Simulation summary

TiRu4W3 (space group I4/mmm) was studied in HSE, where its elastic constant C33 equals 484.3 GPa, its elastic constant C44 equals 109.6 GPa, its Poisson's ratio (Hill average) equals 0.316, its longitudinal speed of sound in a polycrystal equals 5.779 km/s, its transverse speed of sound in a polycrystal equals 2.995 km/s and its elastic Debye temperature equals 408.0 K.